DFT results

HSE06 ΔSCF on r2SCAN+rVV10 geometries gives an Al atom (in AlCl2; bonded to 2 Cl, and to 2 O of the surface) of the adsorbed product of the step O-H* + AlCl3 → O-AlCl2* + HCl on a-SiO2 functionalized with OH at 4.1 groups/nm² (coverage 0.69 per nm²) (remark: not checked against measurements; one small patch, and a learned potential made the glass; the surface is metastable, as it has a lower form; the product may have lower forms) a ΔE_B(Al 2p3/2) relative to Al bound to 3 Cl in AlCl3(g) of -1.84 eV.
PBE0-D3(BJ)//ωB97X-D3(BJ) gives the gas-phase dissociative electron attachment e⁻ + GeMe3 → GeMe2⁻ + CH3 (remark: not checked against measurements) a thermochemical threshold E_th(0 K) of 1.55 eV.
PBEsol on r2SCAN+rVV10 geometries predicts that a freestanding (10-10)-oriented α-Al2O3 (corundum structure, R-3c) film 8 cation layers thick (indexed on a 4.8 × 4.8 × 13.0 Å cell, 2×1 cell, bare, doped with 2 Mg for Al and 1 O vacancy per 123 Å² cell, dopants in the second cation layer) (remark: the same calculation in r2SCAN+rVV10 missed its lab check; includes a move of the O vacancy to the surface) has a segregation energy from the film's middle (negative if favorable) of -0.434 eV per Mg.
LAK on r2SCAN+rVV10 geometries gives As-doped 2H-WSe2 (P63/mmc) with 1% of Se sites substituted (3.2×10²⁰ cm⁻³) (bulk layered crystal, periodic array of neutral dopants, at the undoped r2SCAN+rVV10 lattice, no spin-orbit coupling) (remark: the same calculation in HSE06 missed its lab check) a calculated E_g(doped) − E_g(undoped), taken between host-like band edges of -0.031 eV.
r²SCAN gives the recoil ejection of N from the surface of rearranged form of bare β-Si3N4(0001) (kick along the outward normal to the N atom, which has 2 N-Si bonds to the surface and is outermost, 1.50 nm² cell at 0 K) a mean length of its N-Si bonds to the surface (before the kick) of 1.65 Å, a q(N) of the kicked atom (Bader partitioning, before recoil) of -2.13 e and an average Bader charge on the bonded Si neighbours prior to recoil of 2.95 e.
HSE06 on r2SCAN geometries gives InGaZnO4 (space group R3m) doped with 3.1×10²¹ cm⁻³ B on 25% of the In sites (crystal with Ga and Zn in separate layers, periodic array of neutral dopants, at the undoped r2SCAN lattice, site symmetry m, no spin-orbit coupling) (remark: not checked against measurements; the host is distorted throughout the cell) a ΔE_VBM (doped minus undoped, host cores aligned) of 0.032 eV, a fraction of spectral weight preserved at the valence band edge of 77 %, a B contribution to the valence band maximum of 0.1 %, a ΔE_C on doping (host-core aligned) of 0.211 eV, a remaining spectral weight at the bottom of the conduction band of 90 % and a B contribution to the conduction band minimum of 0.9 %.
PBE0-D3(BJ)//ωB97X-D3(BJ) predicts that the gas-phase protolysis Ru(CH3)Cp(CO)2 + CH3OH → Ru(CH3O)Cp(CO)2 + CH4 (remark: the same calculation in ωB97M-V missed its lab check on transition metals' reaction enthalpies) has a molar reaction enthalpy Δ_rH at T = 298 K of 9.4 kJ mol⁻¹.
LAK ΔSCF on r2SCAN geometries gives an In atom (with a share of the trapped electrons; neighbours O at 2.09, 2.13, 2.21 and 2.22 Å; nearest metal In at 2.84 Å; 2.54 Å from the defect) at interstitial H (charge -1; as a hydroxyl; nearest metals Ga at 2.4 Å, In at 2.5 Å, In at 2.6 Å, Zn at 2.7 Å and In at 3.0 Å) in amorphous In-Ga-Zn oxide (In:Ga:Zn = 2:1:1) (remark: not checked against measurements; a learned potential made the glass; it may ionize in a larger cell; metals trap two of the electrons, and in HSE06 such forms are almost never as stable as charge +1; without the cell's charged background, about 0.2 eV higher per unit of positive charge) an In 3d core-level shift (CLS) from the mean In binding energy in the pristine film of -0.15 eV.
PBEsol gives Hf on Pt's site in Pt in Fm-3m (remark: this method missed its lab check) a change in defect formation energy at -1.5% volumetric strain under hydrostatic deformation of 95 meV, a change in defect formation energy at +1.5% volumetric strain under hydrostatic deformation of -93 meV, a formation energy relative to the unstrained crystal at -2% biaxial strain in the (111) plane of 156 meV, a formation energy relative to the unstrained crystal at +2% biaxial strain in the (111) plane of -38 meV, a ΔE_f at -1% strain under uniaxial stress along [100] of 12 meV and a ΔE_f at +1% strain under uniaxial stress along [100] of -10 meV.
r2SCAN+rVV10 gives one Fe atom on free-standing graphene with a four-atom hole (one C and its three neighbours) whose 6 rim atoms each carry one H (remark: not checked against measurements) a cross-layer diffusion barrier starting at the landing site of 1.00 eV.
r2SCAN ΔSCF on HSE06 geometries predicts that the mean line of the regular Ge atoms inside the Si0.5Ge0.5 in a stack of relaxed-Si0.5Ge0.5(001)/SiO2 heterostructure (remark: one small model of the interface; the alloy is an ordered stand-in) has a solid-minus-gas difference in germanium 2p binding energy, taken from the top of the Si0.5Ge0.5 valence band for the solid and from the vacuum level for GeH4 gas of -7.66 eV.
DD-PBE0 on HSE06 geometries gives Fe_Al in α-Al2O3 in R-3c (charge -2, spin 3/2, about C3 symmetry, nucleus: Al with 6 O at 1.80 to 2.09 Å, 2.76 Å from the atom with the most spin, mean of 3 alike) (remark: the isotropic part lacks core polarization) an isotropic hyperfine parameter a for ²⁷Al of -0.64 MHz and a ²⁷Al dipolar hyperfine coupling b (A_∥ = a_iso + 2b) of 0.89 MHz.